Simulation summary

crystal, system, functional, remark, initial-state Se 3d binding-energy shift from the perfect crystal (mean over 6 atoms 2.5 Å from the defect's centre) [eV], initial-state W 4f binding-energy shift from the perfect crystal (mean over 6 atoms 3.3 Å from the defect's centre) [eV], initial-state Se 3d binding-energy shift from the perfect crystal (mean over 3 atoms 4.1 Å from the defect's centre) [eV]
2H-WSe2, "Ti(W), 2H, expt. lattice, 0 charge state", r²SCAN, "such values missed their lab check, which had only other elements; the ground state's spin is unsure", -0.47, -0.15, -0.09